Simulation summary

Q: What does HSE06 give for the Br_P defect in InAlP2 (space group P-4m2) (Δμi = 0 for all elements, relative to the elemental phases) (remark: not checked against measurements)?
A: The defect formation energy E^f for a mid-gap Fermi level is 1.15 eV, the equilibrium charge state for a mid-gap Fermi level is 2 e, the charge-state +2 formation energy (EF at the VB maximum) is -1.12 eV and the charge-state 0 formation energy (EF at the VB maximum) is 1.97 eV.

Q: What does rev-vdW-DF2 with HSE06 band edges give for the Sc_In defect in In3AlAs4 (space group P-43m) (ordered structure, atoms exchanged with the bulk elements) (remark: not checked against measurements)?
A: The defect formation energy E^f for a mid-gap Fermi level is -1.14 eV and the equilibrium charge state for a mid-gap Fermi level is 0.00 e.

Task: estimate the HSE06 result for the Na_i defect in trigonal tellurium (space group P3121) (Δμi = 0 for all elements, relative to the elemental phases) (remark: an unsure finite-size correction; a lower state may be missing; not checked against measurements).
Answer: defect formation energy E^f for a mid-gap Fermi level -0.49 eV

Task: estimate the rev-vdW-DF2 with HSE06 band edges result for the Ir_B defect in zinc-blende boron arsenide (Δμi = 0 for all elements, relative to the elemental phases) (remark: not checked against measurements).
Answer: defect formation energy E^f for a mid-gap Fermi level 3.24 eV and equilibrium charge state for a mid-gap Fermi level 0.00 e

Task: estimate the r²SCAN+rVV10 with HSE06 band edges result for the I_Te defect in zinc-blende cadmium telluride (space group F-43m) (Δμi = 0 for all elements, relative to the elemental phases) (remark: not checked against measurements).
Answer: defect formation energy E^f for a mid-gap Fermi level -0.01 eV and equilibrium charge state for a mid-gap Fermi level 1 e

Q: What does HSE06 give for the Mo_i defect in sphalerite (zinc sulphide) (Δμi = 0 for all elements, relative to the elemental phases) (remark: a lower state may be missing; a hybrid suits this metal reservoir poorly; not checked against measurements)?
A: The defect formation energy E^f for a mid-gap Fermi level is 4.26 eV, the equilibrium charge state for a mid-gap Fermi level is 2 e, the charge-state +3 formation energy (EF at the VB maximum) is 0.08 eV, the charge-state +2 formation energy (EF at the VB maximum) is 0.88 eV, the charge-state +1 formation energy (EF at the VB maximum) is 2.57 eV and the charge-state 0 formation energy (EF at the VB maximum) is 5.17 eV.

Task: estimate the r²SCAN+rVV10 with HSE06 band edges result for interstitial Co in GaAlSb2 (space group P-4m2) (an ordered alloy, with the pure elements as reservoirs) (remark: a lower state may be missing; not checked against measurements).
Answer: defect formation energy E^f for a mid-gap Fermi level 1.64 eV and equilibrium charge state for a mid-gap Fermi level 1 e

Q: What does HSE06 give for the Ba_Sr defect in cubic STO (Δμi = 0 for all elements, relative to the elemental phases) (remark: not checked against measurements)?
A: The defect formation energy E^f for a mid-gap Fermi level is 0.32 eV, the equilibrium charge state for a mid-gap Fermi level is 0.00 e and the charge-state 0 formation energy (EF at the VB maximum) is 0.32 eV.

Task: estimate the rev-vdW-DF2 with HSE06 band edges result for interstitial Ag in alpha-Ga2O3 (space group R-3c) (with the pure elements as reservoirs) (remark: a lower state may be missing; not checked against measurements).
Answer: defect formation energy E^f for a mid-gap Fermi level 5.30 eV and equilibrium charge state for a mid-gap Fermi level 1 e

Q: What does rev-vdW-DF2 with HSE06 band edges give for the Mn_Li defect in ferroelectric LN (space group R3c) (Δμi = 0 for all elements, relative to the elemental phases) (remark: not checked against measurements)?
A: The defect formation energy E^f for a mid-gap Fermi level is -0.14 eV and the equilibrium charge state for a mid-gap Fermi level is 3 e.

Q: What does r²SCAN with HSE06 band edges give for the Ta_i defect in Ga7AlAs8 (space group F-43m) (ordered structure, atoms exchanged with the bulk elements) (remark: a lower state may be missing; not checked against measurements)?
A: The defect formation energy E^f for a mid-gap Fermi level is 3.87 eV and the equilibrium charge state for a mid-gap Fermi level is 2 e.

Task: estimate the r²SCAN with HSE06 band edges result for the Bi_B defect in cubic boron nitride (Δμi = 0 for all elements, relative to the elemental phases) (remark: not converged with the cell's size; not checked against measurements).
Answer: defect formation energy E^f for a mid-gap Fermi level 17.26 eV and equilibrium charge state for a mid-gap Fermi level 1 e